First-principles data

Compound	Space group	Case	Theory	Remark	Result
MgSc₂Pd₃	P4/mmm	uniaxial [110] strain of +2.4%	GGA-PBEsol	-	volume 17.0 Å³ per atom
TiPt₂Se₆	P-3m1	at a pressure of 4 GPa	rVV10	-	density of states within about 0.2 eV of the Fermi level 0.303 states/eV per atom
TiVC	Cm	-	r²SCAN	doubtful	resistivity at 300 K 155.9 μΩ cm
Ba2ScBiO6	R-3	-2% biaxial strain in the (0001) plane	GGA-PBEsol	-	volume 14.2 Å³ per atom
Ba3SrHf4O12	Amm2	+1.2% biaxial strain in the (001) plane	GGA-PBEsol	-	volume 14.4 Å³ per atom
Mg2SnSiN4	I-4	-	HISS	-	computed smallest direct gap 4.556 eV
WPtAl₂	P4/mmm	-	GGA-PBEsol	-	elastic constant C13 178.9 GPa; elastic constant C33 269.0 GPa; elastic constant C44 125.4 GPa; Drude plasma energy (mean over directions) 6.441 eV; Drude plasma energy (in the basal plane) 6.090 eV; Drude plasma energy (along c) 7.091 eV
Sc₃InS₆	R3	-	GGA-PBEsol	-	bulk modulus 85 GPa
Zn3Zr2TiN6	C2/m	-	r2SCAN+SOC	-	hole mass (harmonic mean over directions) 0.540 m_e
SrLaIr	Cmcm	-	LDA	-	formation energy -0.41 eV per atom
Sr4CaS5	I4/mmm	-	PET-MAD-S 1.6 (machine-learned potential)	-	shear modulus (Hill average) 36.00 GPa; Young's modulus (Hill average) 88.43 GPa; elastic constant C11 99.37 GPa; elastic constant C12 41.96 GPa; elastic constant C13 21.00 GPa; elastic constant C33 121.2 GPa
TaVPd₁₀	C2/m	-	HSE	-	net magnetic moment 0.17 μB per atom